Computed values

vdW-DF3-opt1 predicts that BaPt3(10-10) surface [R-3m] (7.9 Å thin film) (remark: doubtful: it includes the strain energy of another functional's geometry) has a surface energy σ of 1.6 J/m2.

MACE-MPA-0 (machine-learned potential) predicts that Ti8Ge4AlSnPb2 [C2/m] has a bulk elastic modulus of 88 GPa.

PBEsol+DMFT gives Fe2PbSn3 [Fmm2] a largest screened d-shell local moment in the paramagnetic phase of 1.724 Bohr magnetons, a max. instantaneous d moment of 2.290 Bohr magnetons and a mass enhancement m*/m of 4.667.

HSE06+D3(BJ) gives the neutral point defect V_{W} (site 1 of 2) in MoNbSe8W2 [Cm] (supercell size: 24 atoms, reference: pure elements) (remark: doubtful: it includes the strain energy of another functional's geometry) a formation enthalpy of 4.0 eV.

PET-OMat-S (machine-learned potential) predicts that MnRh4Ti5 [P4/mmm] has a bulk elastic modulus of 181 GPa.

HSE12s predicts that Y substituting for La in MgLa2Zn [P4/mmm] (1 in 16) has an average DOS within approximately ±0.4 eV of the Fermi level of 0.834 states/eV per atom.

HSE predicts that the point defect Se_{As} in As2Li2Th [P-3m1] (1/18 substitution) (remark: doubtful: it includes the strain energy of another functional's geometry) has a ΔE_sub of -0.6 eV.

GGA-PBEsol predicts that Cl6KRbZr [I-4] has a bulk elastic modulus of 11 GPa.

PET-OMat-S (machine-learned potential) predicts that the point defect In_{Al} (site 1 of 2) in Al4Co2CuNi [Amm2] (1/16 substitution) has a ΔE_sub of 1.6 eV.

HSE12s gives a (101) film of Mg5Zr4 (about 8 Å thick ({103} on the underlying tetragonal axes), with Zn for the outermost Mg) a computed E_gap of 0.0 eV.

GGA-PBEsol gives O substituting for F (site 2 of 3) in SbAuF6 [P-1] (1 in 24) an a of 5.328 Å, a lattice parameter b of 5.694 Å, a c-axis length of 5.995 Å, a mean dopant–neighbour distance over the 2 closest atoms of 1.928 Å and a ΔV/V (per-atom volumes) of -5.331 %.

rVV10 predicts that a two-dimensional (2D) nanosheet of Br6Ge2Pb [C2/m] (3 ML) has an ionization potential (IP) of 6.7 eV.

rev-vdW-DF2 predicts that a (110)-oriented film of PdSn (≈10 Å thick, Sn → Si substitution at the outermost Sn sites) has an electron work function of 4.5 eV.

HSE12 predicts that the (101) surface of Sc3Au2Cu [P4/mmm] (12.6 Å film) (remark: doubtful: it includes the strain energy of another functional's geometry) has a surface energy σ of 1.6 J/m2.

HSE predicts that O6SnSrTe(11-20) surface [P312] (5.3 Å thin film) has an average nearest-neighbour interatomic distance of 1.922 Å, an extent of the slab's atomic coordinates along the surface normal of 4.601 Å and a smallest interatomic separation of 1.796 Å.

HSE predicts that the neutral point defect V_{N} (6-fold site) in Mg3N8Ta3Ti [R-3m] (supercell size: 30 atoms, reference: pure elements) (remark: doubtful: it includes the strain energy of another functional's geometry) has a formation enthalpy of 3.7 eV.

PET-MAD-S 1.6 (machine-learned potential) predicts that BaIrGe [P213] has a lowest zone-center optical phonon frequency (negative if imaginary) of 60.34 cm^-1.

LDA predicts that the (001) surface of Li2SnF6 [P42/mnm] (18.4 Å film) has a CBM depth below vacuum of 3.7 eV.

MACE-MPA-0 (machine-learned potential) gives AlFe5Si4 [P4/mmm] a GH of 147.3 GPa, a VRH-averaged elastic modulus E of 378.4 GPa, an elastic stiffness coefficient c11 of 485.7 GPa, an elastic stiffness coefficient c12 of 195.8 GPa, an elastic stiffness coefficient c13 of 204.5 GPa and an elastic stiffness coefficient c33 of 454.7 GPa.

HISS gives the (100) surface of SrZn3 [Pmmn] (4.3 Å film) a computed E_gap of 0.0 eV.

r²SCAN+rVV10 gives Ru5W [P-62m] a volume per atom of 14 A^3/atom.

r²SCAN gives the point defect Tc_{Re} in Li5N4Re [Pmmn] (1/4 substitution) an a of 6.584 Å, a lattice parameter b of 6.667 Å, a c-axis length of 4.859 Å and a ΔV/V (per-atom volumes) of -0.497 %.

r²SCAN predicts that Ag2HfS2Te [C2/m] has a volume per atom of 26 A^3/atom.

r²SCAN predicts that the neutral point defect V_{Pt} (site 3 of 4) in Al9Cu2Pt4 [P3m1] (supercell of 45 atoms) has a mean outward relaxation of the nearest neighbours around the defect of -0.033 Å and a maximum displacement of a host atom from its unrelaxed position of 0.120 Å.

MACE-MPA-0 (machine-learned potential) predicts that the neutral point defect V_{P} (site 2 of 3) in Al2In6N5P3 [Cm] (supercell size: 32 atoms, reference: pure elements) has a formation enthalpy of 1.2 eV.

r²SCAN gives W substituting for Hf (14-fold site) in Hf2NiCu3Al2 [P3m1] (1 in 8) an a of 4.141 Å, a c-axis length of 7.839 Å, a mean dopant–neighbour distance over the 14 closest atoms of 2.814 Å and a ΔV/V (per-atom volumes) of -1.404 %.

OFR2 gives SrRuAgP [P4/nmm] (remark: doubtful: it includes the strain energy of another functional's geometry) a ΔEf of -0.6 eV atom⁻¹.

GGA-PBEsol gives FeNi2Pt(100) surface [I4/mmm] (5.5 Å thin film) an average DOS within approximately ±0.2 eV of the Fermi level of 1.129 states/eV per atom, a spin polarisation in the vicinity of the Fermi level of -59.05 % and a maximum spin magnetic moment on a single atom of 3.138 Bohr magnetons.

AM05 gives the point defect In_{Zn} (7-fold site) in Ge3La2Zn6 [P-62m] (1/18 substitution) an average DOS within approximately ±0.4 eV of the Fermi level of 0.238 states/eV per atom.

PET-OMat-S (machine-learned potential) predicts that the point defect Re_{Li} (site 1 of 2) in hexagonal LiO [P63/mmc] (1/16 substitution) has a ΔE_sub of -3.9 eV.

r²SCAN gives a neutral Zr vacancy (3-fold site) in Zr3C2S [P63/mmc] (48-atom cell, from the pure elements) a formation enthalpy of 4.8 eV.

GGA-PBEsol gives ε-Fe2N-type CW2 a ΔEf of -0.1 eV atom⁻¹. As measured, CW2 (phase not stated) has a formation enthalpy of -26 kJ/mol (298 K).